## a single Cu adatom on Pt(111) under 3% of biaxial tension
r2SCAN+rVV10 results
remark: this method missed its lab check on metal adatoms; the slab's magnetism may be an artefact
adsorption energy from the free atom (negative if bound): -3.821 eV

## isolated Ir(ads) on biaxially strained Al(111) (ε = −3%, compressive)
RPBE results
remark: the same calculation in r2SCAN+rVV10 missed its lab check on metal adatoms
adsorption energy from the free atom (negative if bound): -6.092 eV

## isolated Co adatom on one Rh layer pseudomorphic with Cu(111)
RPBE results
remark: the same calculation in r2SCAN+rVV10 missed its lab check on metal adatoms; the added element's arrangement is assumed
adsorption energy from the free atom (negative if bound): -3.133 eV